| compound | system | functional | remark | trap energy ET − EV for the +2/+1 transition, with EV of 4H-SiC [eV] |
|---|---|---|---|---|
| near-interface carbon interstitial in SiO2/4H-SiC(11-20) | 0.9 Å into the 4H-SiC from interface 1, bonded to 1 C + 2 Si at charge +2, bonded to 1 C + 3 Si at charge -2 | r2SCAN | one site in one model; one charge is only metastable; the defect moves or rebonds away from this site; the same calculation in HSE06 missed its lab check | -0.28 |